| compound | symmetry | method | remark | total-energy difference E − E_Pm-3m [meV/atom] |
|---|---|---|---|---|
| tetragonal Ti-In compound Ti3In | I4/mmm | LDA (VWN) | doubtful: it includes the strain energy of another functional's geometry | 1.66 |
| PdAg3 | I4/mmm | HISS | doubtful: it includes the strain energy of another functional's geometry | 2.55 |
| orthorhombic V-Zn compound VZn3 | Cmcm | SevenNet-0 (machine-learned potential) | - | 22.06 |
| tetragonal Ni-Sn compound Ni3Sn | I4/mmm | HSE | doubtful: it includes the strain energy of another functional's geometry | 5.76 |
| tetragonal Pt-Pd compound PtPd3 | I4/mmm | HISS | doubtful: it includes the strain energy of another functional's geometry | 15.37 |